First-principles data

| formula | system | theory | remark | interatomic distance from the attacked Ge center to the leaving-group S [angstrom] | internuclear distance r between the attacked germanium and the sulfur of the attacking molecule [angstrom] | distance between the attacking molecule's sulfur and the transferring hydrogen [angstrom] | distance d(S–H) between the leaving and transferred atoms [angstrom] |
|---|---|---|---|---|---|---|---|
| amorphous phase of GeS2 | reaction Ge-S + H2S → Ge-SH + H-S of one molecule with one Ge-S bond, in the product structure for one 2.14 Å bond of the attacked GeS3 unit, selected for low transition-state energy, the leaving S bridging 2 Ge at an angle of 100° | r²SCAN+rVV10 | a learned potential made the glass; the attacked bond doesn't fully break | 2.40 | 2.17 | 4.60 | 1.35 |